First-principles data

Formula	Space group	Functional	Result
FeRh3Pt12	P4/mmm	r²SCAN	⟨V_Bader⟩(Fe) 9.4 Å³; ⟨V_Bader⟩(Rh) 13.5 Å³; ⟨V_Bader⟩(Pt) 15.7 Å³
MgBF5	C2/c, no. 15	r²SCAN	⟨V_Bader⟩(Mg) 4.5 Å³; ⟨V_Bader⟩(B) 1.0 Å³; ⟨V_Bader⟩(F) 15.1 Å³
Sr2MgWN4	Pmmn	r²SCAN	⟨V_Bader⟩(Sr) 18.0 Å³; ⟨V_Bader⟩(Mg) 5.7 Å³; ⟨V_Bader⟩(W) 12.7 Å³; ⟨V_Bader⟩(N) 18.9 Å³
BaRh5Si3	Cmcm	r²SCAN	⟨V_Bader⟩(Ba) 24.2 Å³; ⟨V_Bader⟩(Rh) 18.0 Å³; ⟨V_Bader⟩(Si) 12.7 Å³
ErCu3O8Se2Cl	Pmmn, no. 59	r2SCAN+U	⟨V_Bader⟩(Er) 12.7 Å³; ⟨V_Bader⟩(Cu) 10.5 Å³; ⟨V_Bader⟩(Se) 15.0 Å³; ⟨V_Bader⟩(Cl) 29.8 Å³; ⟨V_Bader⟩(O) 12.7 Å³
Ba3BO3P	P63/mmc, no. 194	r²SCAN	⟨V_Bader⟩(Ba) 27.0 Å³; ⟨V_Bader⟩(B) 1.9 Å³; ⟨V_Bader⟩(P) 47.6 Å³; ⟨V_Bader⟩(O) 16.3 Å³
Mg2Na2KH7	I4/mmm, no. 139	r2SCAN+rVV10	⟨V_Bader⟩(K) 18.2 Å³; ⟨V_Bader⟩(Na) 10.0 Å³; ⟨V_Bader⟩(Mg) 5.8 Å³; ⟨V_Bader⟩(H) 14.1 Å³
Pu2SrCs3Cl9	P-3m1, no. 164	r2SCAN+U	⟨V_Bader⟩(Cs) 43.9 Å³; ⟨V_Bader⟩(Sr) 18.1 Å³; ⟨V_Bader⟩(Pu) 23.5 Å³; ⟨V_Bader⟩(Cl) 37.7 Å³
NiCoZrSi2	I-4m2, no. 119	r²SCAN	⟨V_Bader⟩(Zr) 13.7 Å³; ⟨V_Bader⟩(Co) 12.9 Å³; ⟨V_Bader⟩(Ni) 13.0 Å³; ⟨V_Bader⟩(Si) 14.1 Å³
Ga2K2Sb2O7	P-3m1, no. 164	r²SCAN	⟨V_Bader⟩(K) 20.2 Å³; ⟨V_Bader⟩(Ga) 9.1 Å³; ⟨V_Bader⟩(Sb) 27.2 Å³; ⟨V_Bader⟩(O) 17.5 Å³
Sn2InBa6	Immm, no. 71	r²SCAN	⟨V_Bader⟩(Ba) 38.6 Å³; ⟨V_Bader⟩(In) 72.3 Å³; ⟨V_Bader⟩(Sn) 52.4 Å³
La4PtN2Te2	C2/m	r2SCAN+rVV10	⟨V_Bader⟩(La) 21.9 Å³; ⟨V_Bader⟩(Pt) 30.7 Å³; ⟨V_Bader⟩(N) 16.7 Å³; ⟨V_Bader⟩(Te) 43.4 Å³
SnZn3Sr2	Fmmm, no. 69	r²SCAN	⟨V_Bader⟩(Sr) 20.6 Å³; ⟨V_Bader⟩(Zn) 26.1 Å³; ⟨V_Bader⟩(Sn) 39.0 Å³
Pt4Rh4Ni	I4/mmm, no. 139	r²SCAN	⟨V_Bader⟩(Ni) 10.2 Å³; ⟨V_Bader⟩(Rh) 13.6 Å³; ⟨V_Bader⟩(Pt) 15.9 Å³
Sn2GaZn	P4/mmm, no. 123	r²SCAN	⟨V_Bader⟩(Zn) 18.0 Å³; ⟨V_Bader⟩(Ga) 19.9 Å³; ⟨V_Bader⟩(Sn) 25.1 Å³
RhKF5	Imma, no. 74	r²SCAN	⟨V_Bader⟩(K) 19.4 Å³; ⟨V_Bader⟩(Rh) 10.8 Å³; ⟨V_Bader⟩(F) 15.1 Å³
C6H6BBrO2	P-1	r2SCAN+rVV10	⟨V_Bader⟩(C) 11.6 Å³; ⟨V_Bader⟩(H) 5.1 Å³; ⟨V_Bader⟩(B) 2.1 Å³; ⟨V_Bader⟩(O) 17.0 Å³; ⟨V_Bader⟩(Br) 35.7 Å³
RbK2AsO4	I-42m	r²SCAN	⟨V_Bader⟩(Rb) 27.9 Å³; ⟨V_Bader⟩(K) 20.5 Å³; ⟨V_Bader⟩(As) 8.3 Å³; ⟨V_Bader⟩(O) 19.2 Å³
Ag2Cl6F	C2/c, no. 15	r2SCAN+rVV10	⟨V_Bader⟩(Ag) 17.9 Å³; ⟨V_Bader⟩(Cl) 28.1 Å³; ⟨V_Bader⟩(F) 15.6 Å³
InCo2Sc3	P4/mmm, no. 123	r²SCAN	⟨V_Bader⟩(Sc) 11.6 Å³; ⟨V_Bader⟩(Co) 22.0 Å³; ⟨V_Bader⟩(In) 29.0 Å³
Ga3CoMg	Pnma, no. 62	r²SCAN	⟨V_Bader⟩(Mg) 7.1 Å³; ⟨V_Bader⟩(Co) 15.7 Å³; ⟨V_Bader⟩(Ga) 18.9 Å³
TaYbO4	C2/c, no. 15	r²SCAN	⟨V_Bader⟩(Yb) 11.6 Å³; ⟨V_Bader⟩(Ta) 9.5 Å³; ⟨V_Bader⟩(O) 12.5 Å³
Al5CuNi4	P4/mmm, no. 123	r²SCAN	⟨V_Bader⟩(Ni) 17.9 Å³; ⟨V_Bader⟩(Cu) 17.3 Å³; ⟨V_Bader⟩(Al) 6.1 Å³
Ni8GeAs2	C2/m, no. 12	r²SCAN	⟨V_Bader⟩(Ni) 10.8 Å³; ⟨V_Bader⟩(Ge) 13.0 Å³; ⟨V_Bader⟩(As) 14.0 Å³